Computed values

Formula  Symmetry  Case  Theory  Remark  Formation energy E_f [eV]
In₂Al₅As₆Sb  Cm, monoclinic  neutral arsenic-on-aluminum antisite (site 2 of 5), vs. pure elements, 42 atoms/cell  TPSS  doubtful: it includes the strain energy of another functional's geometry  2.27
LaScNiS₃  P2₁/m, monoclinic  neutral sulfur self-interstitial, vs. pure elements, 24 atoms/cell  DFT-r2SCAN  -  0.35
CoC₄N₂H₄Cl₂  -  neutral missing carbon atom in a sheet, vs. pure elements, 26 atoms/cell  DFT-r2SCAN  doubtful  2.40
SrCrNiP₂  I4̄m2, tetragonal  neutral missing strontium atom, vs. pure elements, 25 atoms/cell  DFT-r2SCAN  doubtful  1.25
ZrSnS₃Se  C2/m, monoclinic  neutral sulfur-on-tin antisite (next to 6 S), vs. pure elements, 24 atoms/cell  DFT (LDA)  doubtful: it includes the strain energy of another functional's geometry  2.04
PbSnS₂  P3m1, trigonal  neutral missing lead atom, vs. pure elements, 36 atoms/cell  r²SCAN+rVV10  -  1.41
TaNbRu5Co  P4/mmm  neutral Ru vacancy (next to 4 Nb and 8 Ru), 32-atom cell, from the pure elements  DFT-r2SCAN  -  2.33
RuIr₃  C2/m, monoclinic  neutral missing iridium atom (site 1 of 3), supercell size: 32 atoms, chemical potential limit: Ir-rich  DFT-r2SCAN  -  2.31
Mg₃Zn₈Sn  P3m1, trigonal  neutral missing zinc atom (site 3 of 4), vs. pure elements, 36 atoms/cell  PET-MAD-S 1.6 (machine-learned potential)  -  0.48
Ba₂Pt₄NiGe₃  P4̄m2, tetragonal  neutral missing germanium atom (4-fold site), vs. pure elements, 30 atoms/cell  vdW-DF3-opt2  doubtful: it includes the strain energy of another functional's geometry  1.71
InGa₃Al₂As₆  Pm, monoclinic  neutral arsenic-on-gallium antisite (site 1 of 3), vs. pure elements, 48 atoms/cell  DFT-HSE06  -  2.30
In5Al2N2P5  Imm2  neutral In-on-Al antisite (next to 4 P), 28-atom cell, from the pure elements  PET-OMat-S (machine-learned potential)  -  0.95
MnCoNi₆  C2/m, monoclinic  neutral missing cobalt atom, vs. pure elements, 32 atoms/cell  DFT-PBEsol  -  1.76
TaWSe₃Te  P6̄m2, hexagonal  neutral missing selenium atom (site 3 of 3), vs. pure elements, 36 atoms/cell  PET-OMat-S (machine-learned potential)  doubtful: it includes the strain energy of another functional's geometry  3.40
GaAl₇As₄Sb₄  R3m, rhombohedral  neutral gallium-on-antimony antisite (site 1 of 4), vs. pure elements, 48 atoms/cell  DFT-HSE06  doubtful: it includes the strain energy of another functional's geometry  2.23
Ga₈As₇Sb  Pm, monoclinic  neutral missing gallium atom (site 2 of 8), vs. pure elements, 32 atoms/cell  DFT-PBEsol  doubtful  2.62
Ti₁₂ZnGa₃  P4/mmm, tetragonal  neutral zinc-on-titanium antisite (site 2 of 5), vs. pure elements, 32 atoms/cell  MACE-MPA-0 (machine-learned potential)  -  0.06
Y₂IrNi₃As₄  P4̄m2, tetragonal  neutral iridium-on-nickel antisite (4-fold site), vs. pure elements, 30 atoms/cell  DFT-HSE06  doubtful: it includes the strain energy of another functional's geometry  -0.56
La₂CuGa₄Al₃  P4̄m2, tetragonal  neutral missing lanthanum atom, vs. pure elements, 30 atoms/cell  PET-OMat-S (machine-learned potential)  -  3.36
Pt3Pd3GeSi2  P3  neutral O interstitial, 27-atom cell, from the pure elements  DFT-HSE06  doubtful: it includes the strain energy of another functional's geometry  0.73
BiIn₂SbTe₆  -  neutral missing tellurium atom (site 5 of 6) in a sheet, vs. pure elements, 20 atoms/cell  r²SCAN+rVV10  -  1.22
Zn₃Ga₂Ge₃N₈  P4̄, tetragonal  neutral missing germanium atom (site 2 of 2), vs. pure elements, 32 atoms/cell  r²SCAN+D3(BJ)  -  7.77
RbGeSbBr₆  P312, trigonal  neutral rubidium self-interstitial, vs. pure elements, 27 atoms/cell  SevenNet-0 (machine-learned potential)  doubtful: the cell's symmetry or starting geometry may have kept it from a lower structure  -2.28
AgCu₁₉  P1̄, triclinic  neutral missing copper atom (site 3 of 10), supercell size: 40 atoms, chemical potential limit: Ag-rich  DFT-PBEsol  -  1.30
Ta₂V₃W  R3̄m, rhombohedral  neutral tantalum-on-tungsten antisite, vs. pure elements, 24 atoms/cell  DFT-HSE06  doubtful: it includes the strain energy of another functional's geometry  0.77
Ba8Sr6Ir  R-3  neutral Sr vacancy, 30-atom cell, from the pure elements  MACE-MPA-0 (machine-learned potential)  -  0.76
Mn₂Fe₅Ni₃  P2/m, monoclinic  neutral nickel-on-manganese antisite, vs. pure elements, 40 atoms/cell  DFT-r2SCAN  -  -0.62
CaRh₄P₃  P4/mmm, tetragonal  neutral missing rhodium atom, vs. pure elements, 32 atoms/cell  rev-vdW-DF2  doubtful: it includes the strain energy of another functional's geometry  1.60
spinel SnGe₂N₄  -  neutral missing germanium atom, vs. pure elements, 28 atoms/cell  MACE-MPA-0 (machine-learned potential)  -  6.51
Bi₂Sb₂Se₃Te₃  C2/m, monoclinic  neutral tellurium-on-bismuth antisite, vs. pure elements, 30 atoms/cell  r²SCAN+D3(BJ)  -  1.68
Ge₇Si  Pm, monoclinic  neutral missing germanium atom (site 4 of 14), supercell size: 32 atoms, chemical potential limit: Si-rich  DFT-HSE06  doubtful: it includes the strain energy of another functional's geometry  3.04
Pb₄S₃Se  R3̄m, rhombohedral  neutral missing lead atom (next to 6 S), vs. pure elements, 32 atoms/cell  rVV10  doubtful: it includes the strain energy of another functional's geometry  2.57